Simulation summary

ωB97M-V/C-PCM//B3LYP-D4 run on scission of the boron–fluorine bond of the anion [B(OH)₂F-F]⁻ by aqueous OH⁻, 3 further explicit waters, etchant at 1 mol/L, dissociative path (remark: this method missed its lab check; the change with temperature is unreliable; continuum solvation is poor at so high a charge) finished: log10 of the per-bond transition state theory rate in s⁻¹ at 80 °C in 1 M etchant = 0.4
PBEsol run on Ge-substituted ZrO₂ with the tetragonal P42/nmc structure and an Ge cation fraction of 6.25%, clamped to the polar phase's (111) plane at -3% biaxial strain, in its own lowest orientation, one quasi-random Zr30Ge2O64 cell (remark: not checked against measurements; the tetragonal cell is distorted, and is tetragonal only on average) finished: shortest cell edge in the pseudocubic setting = 5.048 angstrom, length of the middle pseudocubic axis = 5.057 angstrom, pseudocubic long-axis length = 5.239 angstrom
r²SCAN+rVV10//rev-vdW-DF2 run on SiH₃SiH adspecies on the Si termination of tetragonal MoSi₂(112) (remark: the same calculation in rev-vdW-DF2 missed its lab check) finished: E_f (vs. SiH₄(g), H₂(g)) = -0.84 eV
r²SCAN-D4/SMD//B3LYP-D4 run on aqueous cleavage of the In-N bond of [In(OH)3-NH2]⁻ (a cluster model of InN in an alkali) by water, 3 further explicit waters, in pure water, hydrolysis (remark: this method missed its lab check; includes the metal's uptake of water; the metal may hold too few waters) finished: ΔG of the reactant complex vs. separated reactants (25 °C) = -71.8 kJ mol⁻¹, Gibbs energy of the activated complex for indium–nitrogen bond rupture minus that of the isolated reactants at 25 °C = -39.9 kJ mol⁻¹, relative free energy of the product complex (PC) at 25 °C, with the sum of the isolated reactants set to zero = -45.7 kJ mol⁻¹
r²SCAN-D4//ωB97X-D3(BJ) run on the gas-phase dissociation InO(OH) → In(OH) + O (remark: not checked against measurements) finished: ΔE_diss(0 K) = 2.54 eV
rev-vdW-DF2 run on α-cristobalite SiO2(101) with 4.9 single silanols per nm², band of the symmetric Si-O stretch of O bonded to C and Si (mixed with the motion of the slab's own bonds; the lower in wavenumber of 2 such; one mode per cell) at the reacting site after the step O-H* + SiPh(OMe)3 → O-SiPh(OMe)2* + MeOH, 1.6 nm² cell (remark: such values missed their lab check in r2SCAN+rVV10; the product may have lower forms; less sure, as it couples to atoms that were held) finished: harmonic wavenumber = 634 1/cm
LAK on r²SCAN geometries run on amorphous mixed oxide of indium, gallium and zinc in the atomic proportions 2:1:1, H atom (neighbours In at 1.74 Å (which has 4 O); nearest O at 2.84 and 2.90 Å) at an O vacancy holding one H (charge +1; as H on metal; the missing O was bonded to 1 In and 2 Ga; nearest metals In at 1.9 Å, Ga at 2.4 Å, Ga at 2.7 Å, Zn at 3.2 Å and Zn at 3.3 Å) (remark: such values missed their lab check, which had only other elements; a learned potential made the glass) finished: ²H QCC (C_Q) = 0.067 MHz, quadrupolar asymmetry = 0.10
rev-vdW-DF2 run on CHCC(C)CHCHC adsorbed on Ir(211) (remark: this method missed its lab check) finished: E_f (vs. CH₄(g), H₂(g)) = 7.13 eV
r²SCAN+rVV10 run on hydroxylated rutile SnO2(110), with 4.7 terminal OH and 4.7 bridging OH per nm², full inhibitor layer of (dimethylamino)trimethylsilane (bound by SiMe3(NMe2) + H* → SiC3H9* + C2H7N), 1.29 nm² cell, 2.3 molecules per nm² (remark: this layer may not form) finished: HOMO level of the slab relative to vacuum = -6.74 eV, lowest unoccupied eigenvalue of the slab, aligned to the vacuum level = -5.02 eV
HSE06 run on monoclinic HZO (HfZrO₄) (Pc), Al(Zr) center, polar orthorhombic phase, Hf and Zr in alternate (001) planes, charge +1, spin 1, about C1 symmetry, nucleus: O with 2 Hf at 2.02 to 2.21 Å and 1 Zr at 2.15 Å, 2.65 Å from the atom with the most spin (remark: a lower, rearranged state exists) finished: ¹⁷O principal hyperfine coupling constant (smallest in magnitude) = 0.14 MHz, principal component of A(¹⁷O) with the second-largest magnitude = 0.47 MHz, ¹⁷O principal hyperfine coupling constant (largest in magnitude) = -14.9 MHz, core spin-polarisation contribution to A_iso(¹⁷O) = 4.29 MHz
r²SCAN + a Boltzmann size-effect model run on hexagonal Ag₅Sr (P6/mmm), (11-20) top surface, current along [0001], single crystal with fully diffuse surfaces (remark: not checked against measurements; its bulk resistivity comes from a calculation that missed its lab check) finished: film resistivity ρ at t = 5 nm, T = 295 K = 10.4 μΩ·cm, film resistivity ρ at t = 10 nm, T = 295 K = 7.60 μΩ·cm, film resistivity ρ at t = 20 nm, T = 295 K = 6.11 μΩ·cm
scalar-relativistic r²SCAN run on isolated neutral In–Hf atom pair, lowest electronic state found, relative to the separate atoms (remark: not checked against measurements) finished: interaction energy ΔE_int at 0.9 Å = 417.8 eV, interaction energy ΔE_int at 1 Å = 261.6 eV
r2SCAN run on FeB-type hafnium monosilicide (remark: not checked against measurements) finished: ħ²ω_p² (Drude, E ∥ a) = 8.54 eV², squared Drude plasma frequency (ħω_p)² along b = 9.42 eV², c-axis Drude plasma energy squared = 8.34 eV²
PBEsol run on Cu on the Ru sublattice at the Σ7 (321)[1̄11] symmetric tilt GB of CsCl-ordered RuAl, one solute atom per 1.00 nm² (remark: not checked against measurements) finished: effect of solute on work of separation, per solute atom, Rice-Wang (positive = cohesion-enhancing, negative = embrittling), ground-state solute site on either fracture surface = -0.35 eV
r²SCAN with semicore states run on amorphous mixed oxide of indium, gallium and zinc in the atomic proportions 2:3:1, O atom (bonded to 2 In and 2 Ga at 1.97 to 2.22 Å), defect-free, quenched sample 2 (remark: such values missed their lab check; a learned potential made the glass; the sign means little, as η is near 1) finished: ¹⁷O quadrupole coupling constant (C_Q) = -2.27 MHz
rev-vdW-DF2 on r²SCAN+rVV10 geometries run on amorphous Si2N2O, reaction Si-N + H2O → Si-OH + H-N of one molecule with one Si-N bond, at one 1.88 Å bond picked for a low transition state, with the attacked Si bonded to 4 N, and the leaving N to 3 Si at angles of 89° and 156° to the bond (remark: not checked against measurements; a learned potential made the glass) finished: ΔE(free molecule + empty glass → pre-reaction complex) = 0.15 eV
PBE0-D3(BJ)/SMD//B3LYP-D4 run on aqueous-phase scission of the silicon–oxygen bond in Si(OH)F₂-OSiH₃ (a molecular model for SiO₂) by H₂O₂ (whose oxygen–oxygen bond stays intact), 3 further explicit waters, etchant at 1 mol/L, associative path (remark: this method missed its lab check) finished: relative free energy of the product complex (PC) at 25 °C, with the sum of the isolated reactants set to zero = 48.1 kJ mol⁻¹
r2SCAN run on Ga₂O₃ (amorphous), O atom (bonded to 3 Ga; 2.89 Å from the defect) at an O vacancy holding two H (charge +2; as one H on metal and a hydroxyl; the missing O was bonded to 3 Ga; nearest metals Ga at 1.8 Å, Ga at 1.9 Å, Ga at 2.2 Å, Ga at 2.8 Å and Ga at 2.9 Å) (remark: not checked against measurements; a learned potential made the glass; without the cell's charged background, about 0.2 eV higher per unit of positive charge; with the core hole its sign may differ) finished: initial-state ΔBE(O 1s) vs. the O mean in the defect-free film = 0.21 eV, O 1s BE shift (initial state only, same atom, defective minus pristine) = 0.07 eV
r²SCAN + dilute-defect thermodynamics run on Al4Ca (I4/mmm), 0.2 at.% excess Ca (remark: this method missed its lab check on diffusion in compounds; a lower path may exist) finished: effective activation energy for Ca-vacancy-mediated diffusion in the basal plane at 300 °C (formation + migration) = 5.01 eV, effective activation energy for diffusion in the basal plane via the Al antisite-vacancy pair at 300 °C (formation + migration) = 6.76 eV, total effective activation energy for diffusion perpendicular to the c axis by vacancy pairs (divacancies) at 300 °C, formation plus migration = 4.14 eV, E_a,eff(Ca_i, basal, 300 °C), formation + migration = 3.82 eV
r²SCAN with semicore states run on amorphous mixed oxide of indium, gallium and zinc in the atomic proportions 4:1:1, O atom (bonded to 3 In and 1 Ga at 1.86 to 2.44 Å), defect-free, quenched sample 4 (remark: such values missed their lab check; a learned potential made the glass) finished: ¹⁷O quadrupole coupling constant (C_Q) = -3.11 MHz
DD-RSH-CAM run on sellaite (magnesium fluoride), Znᵢ center (remark: a lower state may be missing; the host's gap may be too wide; this method missed its lab check) finished: (0/+1) defect level above the top of the valence band = 10.92 eV, (0/+1) defect level below the bottom of the conduction band = 3.29 eV
ωB97M-V//ωB97X-D3(BJ) run on gaseous Mg(OEt), name: ethoxomagnesium finished: Mg 3s character of the excess-electron orbital in the relaxed anion = 82 %, fraction of the relaxed anion's excess-electron orbital outside the occupied free-atom shells = 13 %, root-mean-square radius of the excess electron's orbital at the optimized anion geometry = 2.3 angstrom
ωB97M-V//ωB97X-D3(BJ) run on gaseous BOCl2, name: dichlorooxoboron finished: negative-ion energy change on relaxing from the neutral's geometry = -0.60 eV
ωB97M-V//ωB97X-D3(BJ) run on gas-phase dissociative electron attachment e⁻ + Si(vinyl)Cl → Si(vinyl)⁻ + Cl (remark: not checked against measurements) finished: thermodynamic energy threshold E_thr at 0 K = 3.64 eV
HSE06 on r²SCAN geometries run on amorphous In-Ga-Zn oxide (In:Ga:Zn = 2:1:2), Zn atom (bonded to 4 O; 3.02 Å from the defect) at an O vacancy holding two H (charge 0; as two H on metals; the missing O was bonded to 2 In and 2 Zn; nearest metals In at 2.2 Å, In at 2.2 Å, Zn at 2.6 Å, Zn at 3.1 Å and In at 3.7 Å) (remark: such values missed their lab check; a learned potential made the glass) finished: ⁶⁷Zn NQCC (C_Q) = -23.5 MHz
r²SCAN with HSE06 band edges run on zinc-blende ZnSe (F4̄3m), Cr(Zn) center (remark: this method missed its lab check) finished: lower limit of the stable charge states = -1 e
r2SCAN run on In₂O₃ (amorphous), O atom (bonded to 4 In; 2.78 Å from the defect) at interstitial H (charge -1; as H on metal; nearest metals In at 1.8 Å, In at 2.2 Å, In at 2.8 Å, In at 3.4 Å and In at 3.5 Å) (remark: such values missed their lab check; a learned potential made the glass; usually not the lowest form at this charge) finished: ¹⁷O quadrupole coupling constant (C_Q) = -1.99 MHz, quadrupolar asymmetry = 0.76
r²SCAN+rVV10 run on unsupported 6-cation-layer slab model of the rutile (P42/mnm) TiO₂ (101) surface, at +2% biaxial strain, bare (remark: not checked against measurements) finished: in-plane stress along the 4.68 Å cell edge in the bulk crystal at the same strain (tensile positive) = 6.67 GPa, in-plane stress perpendicular to the 4.68 Å cell edge in the bulk crystal at the same strain (tensile positive) = 8.14 GPa, in-plane shear stress along the 4.68 Å cell axis (absolute value, bulk reference at the same strain) = 0.05 GPa, surface stress component parallel to the 4.68 Å lattice vector (positive = tensile) = -0.76 N/m, surface stress σ_s perpendicular to the 4.68 Å cell vector (negative if compressive) = -0.75 N/m, absolute shear surface stress along the 4.68 Å lattice vector = 0.03 N/m
r²SCAN-D4//ωB97X-D3(BJ) run on reaction SiFClBr(g) + e⁻ → SiFCl⁺(g) + Br(g) + 2e⁻ (remark: not checked against measurements) finished: thermodynamic energy threshold E_thr at 0 K = 12.22 eV
LAK + Boltzmann transport with a constant mean free path run on orthorhombic In₄Rh₂Hf₅ (Pbam), r2SCAN structure, axes c < a < b (remark: not checked against measurements) finished: transverse Lorentz-force magnetoresistance Δρ/ρ (mean over three axes, B × MFP = 100 T nm) = 4.3 %, transverse Lorentz-force magnetoresistance Δρ/ρ (mean over three axes, B × MFP = 1000 T nm) = 99 %, longitudinal orbital magnetoresistance Δρ/ρ at Bℓ = 100 T nm, averaged over three axes = 1.4 %, longitudinal orbital magnetoresistance Δρ/ρ at Bℓ = 1000 T nm, averaged over three axes = 17 %
r²SCAN+rVV10 run on single Au adatom at a B-type step on Au(111) (remark: this method missed its lab check on barriers) finished: hopping activation energy on the upper side of the step, on the terrace = 0.099 eV, ledge diffusion barrier, hopping at the foot of the step = 0.380 eV, downhill hopping barrier across the step, from the upper edge = 0.310 eV, ΔE_ES for the hopping mechanism, E_TS(descent) − E_TS(terrace) = 0.051 eV, E_a for step descent by exchange (initial state at the upper step edge) = 0.304 eV, E_ES (exchange), descent saddle relative to terrace saddle = 0.045 eV
HSE06 run on corundum (alumina), Ta(Al) center, in its lowest form at each charge (remark: the supercell may bias an open shell's anisotropy; not checked against measurements) finished: lowest eigenvalue of the elastic dipole tensor in charge state 0 (positive for lattice expansion) = 15.9 eV, second-largest principal component of the elastic dipole tensor for charge state 0 (positive if the defect expands the lattice) = 17.9 eV, highest principal component of the elastic dipole tensor, P_max (charge state 0, positive for expansion of the host) = 17.9 eV